Calculated properties

GaN, molybdenum in an interstitial position (Moᵢ), charge +1, spin 1/2, about C3v symmetry, nucleus: Ga with 4 N at 1.93 to 1.96 Å, 3.85 Å from the atom with the most spin, mean of 3 alike by r2SCAN on HSE06 geometries → quadrupole coupling eQVzz/h of ⁶⁹Ga 6.63 MHz, net spin on the atom (in its Voronoi cell) 0.002 electrons